Calculated properties

Calculations on PbSi₅N₈ (space group R3̄m) ((0001) biaxial strain, ε = +3%) with DFT-r2SCAN (remark: without LO-TO splitting) yield a highest Γ-point phonon frequency of 835 cm^-1.